Calculated properties

cubic LaPd<sub>4</sub>Ag (space group F-43m) was studied in HSE, where its density of states within about 0.2 eV of the Fermi energy equals 0.689 states/eV per atom. triclinic W<sub>2</sub>Mo<sub>2</sub>Ni (space group P1) ((001)-plane biaxial strain: -0.75%) was studied in r²SCAN, where its density of states within about 0.2 eV of the Fermi energy equals 0.964 states/eV per atom, its E<sub>strain</sub> equals 1.720 meV per atom and its ⟨σ<sub>∥</sub>⟩ (tension positive) equals -2.164 GPa. Within GGA-PBEsol, cubic VRu<sub>2</sub>Zn (space group Fm-3m) is found to have a density of states within about 0.2 eV of the Fermi energy of 0.921 states/eV per atom, an average band velocity magnitude at E<sub>F</sub> of 3.212 10⁵ m/s, a Hill-averaged shear modulus G<sub>H</sub> of 88.64 GPa, a Young's modulus E in the Hill approximation of 238.2 GPa, an elastic stiffness coefficient c<sub>11</sub> of 325.1 GPa and an elastic stiffness coefficient c<sub>12</sub> of 218.3 GPa. Within r²SCAN, orthorhombic CoNi<sub>3</sub>Al<sub>4</sub> (space group Pmmm) ((100)-plane biaxial strain: -1%) is found to have a density of states within about 0.2 eV of the Fermi energy of 0.491 states/eV per atom, an E<sub>strain</sub> of 1.597 meV per atom and a ⟨σ<sub>∥</sub>⟩ (tension positive) of -1.703 GPa. Within SOGGA, hexagonal PtAu<sub>5</sub> (space group P-62m) is found to have a density of states within about 0.2 eV of the Fermi energy of 0.344 states/eV per atom. rhombohedral V<sub>2</sub>CAs<sub>2</sub> (space group R-3m) ((0001)-plane biaxial strain: -1.5%) was studied in rev-vdW-DF2 (remark: doubtful: the average over energy may be far from the value at the Fermi level itself, and can even change the other way), where its density of states within about 0.2 eV of the Fermi energy equals 0.743 states/eV per atom. Within GGA-PBEsol, NiSc (space group Pm-3m) is found to have a density of states within about 0.2 eV of the Fermi energy of 0.640 states/eV per atom and an average band velocity magnitude at E<sub>F</sub> of 6.202 10⁵ m/s. monoclinic HfZrAg<sub>8</sub> (space group C2/m) was studied in r²SCAN+SOC, where its density of states within about 0.2 eV of the Fermi energy equals 0.422 states/eV per atom. V2WNb2 (space group R-3m) (on the lattice of V2WMn2) was studied in r²SCAN, where its density of states within about 0.2 eV of the Fermi energy equals 0.903 states/eV per atom, its Hill-averaged shear modulus G<sub>H</sub> equals 66.37 GPa, its Young's modulus E in the Hill approximation equals 189.4 GPa, its elastic stiffness coefficient c<sub>11</sub> equals 515.0 GPa, its elastic stiffness coefficient c<sub>12</sub> equals 386.5 GPa and its elastic stiffness coefficient c<sub>13</sub> equals 393.4 GPa. Within rSCAN, cubic MoCoIrGe (space group F-43m) is found to have a density of states within about 0.2 eV of the Fermi energy of 0.446 states/eV per atom and an average band velocity magnitude at E<sub>F</sub> of 3.228 10⁵ m/s. Within HSEsol, tetragonal V<sub>2</sub>NbIr<sub>3</sub> (space group P4/mmm) is found to have a density of states within about 0.2 eV of the Fermi energy of 0.793 states/eV per atom, a Hill-averaged shear modulus G<sub>H</sub> of 132.7 GPa, a Young's modulus E in the Hill approximation of 349.4 GPa, an elastic stiffness coefficient c<sub>11</sub> of 510.2 GPa, an elastic stiffness coefficient c<sub>12</sub> of 189.8 GPa and an elastic stiffness coefficient c<sub>13</sub> of 239.6 GPa. Within HSE, tetragonal Sr<sub>2</sub>ZrPt<sub>3</sub>Sb<sub>4</sub> (space group P-4m2) ((001)-plane biaxial strain: +1.2%) is found to have a density of states within about 0.2 eV of the Fermi energy of 0.349 states/eV per atom. Within SCAN, monoclinic TlInS (space group C2/m) is found to have a density of states within about 0.2 eV of the Fermi energy of 0.110 states/eV per atom. NiAg5 (space group Cmmm) (on the lattice of PdAg5) was studied in r²SCAN, where its density of states within about 0.2 eV of the Fermi energy equals 0.366 states/eV per atom. Within GGA-PBEsol, tetragonal Sc<sub>2</sub>Zn (space group I4/mmm) is found to have a density of states within about 0.2 eV of the Fermi energy of 1.412 states/eV per atom and an average band velocity magnitude at E<sub>F</sub> of 1.845 10⁵ m/s. Within HSEsol+SOC, Ru3PtNiAl5 (space group P4mm) (+4.5% shear strain between [001] and [100]) is found to have a density of states within about 0.2 eV of the Fermi energy of 0.230 states/eV per atom.